First-principles data

formula, case, method, remark, result
wurtzite-type Al₀.₇₅Sc₀.₂₅N with gadolinium substituted on 2.08% of the cation sites, "σ = 0, Al₃₅Sc₁₂GdN₄₈ SQS (one configuration), lowest path found for P reversal of 48 f.u., no constraint on the path", r2SCAN, not checked against measurements, polarization reversal barrier 72.5 meV per formula unit
wurtzite-type AlN with boron substituted on 4.17% of the cation sites, "(0001) film, biaxial strain ε = +2%, one Al₄₆B₂N₄₈ quasirandom cell, lowest-lying unconstrained +P to −P path found, 48 f.u.", r2SCAN+rVV10, not checked against measurements, polarization reversal barrier 79.4 meV per formula unit
wurtzite-type GaN with scandium substituted on 8.33% of the cation sites, "(0001) film, biaxial strain ε = -1%, one Ga₄₄Sc₄N₄₈ quasirandom cell, lowest-lying unconstrained +P to −P path found, 48 f.u.", PBEsol, not checked against measurements, polarization reversal barrier 106.6 meV per formula unit
orthorhombic Pca2_1 Hf₀.₅Zr₀.₅O₂:Y (6.25% of cation sites) with compensating vacancies on 1.56% and additional uncompensated vacancies on 1.56% of the O sites, "unstressed, one Hf₁₅Zr₁₅Y₂O₆₂ SQS, uniform polarization inversion, SA-type oxygen displacement across the cation planes, Pbcm structure on the path", PBEsol, not checked against measurements, "polarization reversal barrier 152.8 meV per formula unit; reaction energy of polarization switching, E_final − E_initial, without dopant rearrangement 9.1 meV per formula unit; P_sp (half the switching charge along c) 66.1 μC/cm2"